Formula; Space group; Case; Functional; Remark; Defect formation energy [eV]
InGaSSe; P-3m1; neutral Ga vacancy, 32-atom cell, from the pure elements; PBE+D3(BJ); -; 2.44
trigonal Ga4 S1 Se2 Te1; P3m1; neutral vacancy on the Se sublattice (site 1 of 2), 32-atom cell, from the pure elements; MACE-MPA-0+D3(BJ) (machine-learned potential); -; 3.00
trigonal barium strontium titanium oxide (BaSr₂Ti₃O₉); P3̄m1; neutral vacancy on the O sublattice (site 2 of 2), 30-atom cell, from the pure elements; r2SCAN; doubtful; 5.68
rhombohedral scandium indium oxide (ScIn₃O₆); R3; neutral Sc self-interstitial, 30-atom cell, from the pure elements; PBE; -; 0.10
trigonal Mo1 Se2 Te2 W1; P3m1; neutral vacancy on the Se sublattice (site 3 of 4), 36-atom cell, from the pure elements; rev-vdW-DF2; -; 3.33
MAX-phase niobium gallium carbide; -; neutral vacancy on the C sublattice, 32-atom cell, from the pure elements; r2SCAN; doubtful; 2.71
cubic tin germanide (SnGe₇); P4̄3m; neutral vacancy on the Ge sublattice (next to 4 Ge), 32-atom cell, Ge-rich; RPBE; -; 2.18
monoclinic tantalum tungsten nitride (TaW₃N₄); C2; neutral vacancy on the W sublattice (site 1 of 3), 24-atom cell, from the pure elements; PBE; -; -2.62
spinel hafnium(IV) nitride; -; neutral vacancy on the N sublattice, 28-atom cell, N-rich; PBEsol; doubtful; 3.86
Ge3Si3N8; R3; neutral N vacancy (next to 2 Ge and 1 Si), 28-atom cell, from the pure elements; PBE+D3; doubtful: it includes the strain energy of another functional's geometry; 3.14
monoclinic yttrium scandium tantalum oxide (YScTa₂O₈); P2; neutral vacancy on the O sublattice (next to 1 Sc, 1 Ta and 1 Y), 24-atom cell, from the pure elements; MACE-MPA-0 (machine-learned potential); -; 6.59
rock-salt scandium phosphide; -; neutral Sc self-interstitial, 32-atom cell, P-rich; SevenNet-l3i5 (machine-learned potential); -; 6.08
ilmenite-type LiNbO3; R-3; neutral Nb vacancy, 40-atom cell, from the pure elements; PBE; -; 15.87
trigonal magnesium zinc oxide (MgZn₂O₃); P3m1; neutral vacancy on the Zn sublattice (site 2 of 4), 36-atom cell, from the pure elements; SevenNet-l3i5 (machine-learned potential); -; 5.27
PtPdGeSi; Pmc21; neutral Pt interstitial, 32-atom cell, from the pure elements; r2SCAN+SOC; doubtful: it includes the strain energy of another functional's geometry; 1.14
tetragonal barium titanium niobium oxide (Ba₂TiNbO₆); P4/mmm; neutral H at an interstitial site, 30-atom cell, from the pure elements; r2SCAN; -; 1.50
orthorhombic titanium monoselenide; Pnma; neutral Se self-interstitial, 32-atom cell, Ti-rich; PBE; -; 6.04
Hf2TiS6; -; neutral Hf vacancy in a sheet, 36-atom cell, from the pure elements; PBEsol; -; 8.97
monoclinic La1 O7 Sc1 Si2; C2; neutral vacancy on the O sublattice (site 2 of 4), 33-atom cell, from the pure elements; r2SCAN; -; 6.37
triclinic Al2 As3 Ga4 P3; P1; neutral antisite P on the Ga sublattice (site 2 of 4), 36-atom cell, from the pure elements; r2SCAN+rVV10; doubtful: it includes the strain energy of another functional's geometry; 2.99
Li2TaNbO6; R3; neutral Ta vacancy, 40-atom cell, from the pure elements; PBE; doubtful: it includes the strain energy of another functional's geometry; 17.44
CsCl-type MnHg; Pm3̄m; neutral vacancy on the Mn sublattice, 32-atom cell, Mn-rich; MACE-MPA-0 (machine-learned potential); -; -0.33
tetragonal C1 Hf3 N2; I4/mmm; neutral antisite N on the C sublattice, 30-atom cell, from the pure elements; PBE; -; -1.16
tetragonal W₇Mo intermetallic; P4̄m2; neutral vacancy on the Mo sublattice, 32-atom cell, Mo-rich; PBEsol; -; 3.85